Calculated properties

r2SCAN molecular dynamics run on reconstructed clean monoclinic HfO2(001) in which each replaced O then gave way to 2 Br, at 2.8 per nm², recoil ejection of Br from the surface, one trajectory with 5.589 eV imparted along the outward normal to the topmost atom, Br, held to the surface by 1 Br-Hf bond, 1.06 nm² surface cell at 0 K (remark: the fragment may still share charge with the slab where its flight was stopped) finished: magnetization integrated over the atomic spheres of the Br at 15.37 fs = 0.00 μB, magnetization integrated over the atomic spheres of the Br at 32.37 fs = 0.00 μB, magnetization integrated over the atomic spheres of the Br at 50.37 fs = 0.00 μB, magnetization integrated over the atomic spheres of the Br at 71.37 fs = 0.00 μB, magnetization integrated over the atomic spheres of the Br at 95.37 fs = 0.00 μB, magnetization integrated over the atomic spheres of the Br at 122.37 fs = 0.30 μB
r2SCAN molecular dynamics run on OH-terminated a-InGaZnO4, reconstructed, with 0.9 Br/nm² substituted for OH, recoil ejection of Br from the surface, one trajectory with 4.526 eV imparted along the outward normal to the topmost atom, Br, held to the surface by 1 Br-In bond, 1.16 nm² surface cell at 0 K (remark: a learned potential made the glass) finished: magnetization integrated over the atomic spheres of the Br at 16.3 fs = 0.00 μB, magnetization integrated over the atomic spheres of the Br at 32.8 fs = 0.00 μB, magnetization integrated over the atomic spheres of the Br at 52.3 fs = 0.00 μB, magnetization integrated over the atomic spheres of the Br at 73.3 fs = 0.00 μB, magnetization integrated over the atomic spheres of the Br at 97.3 fs = 0.00 μB, magnetization integrated over the atomic spheres of the Br at 122.8 fs = 0.00 μB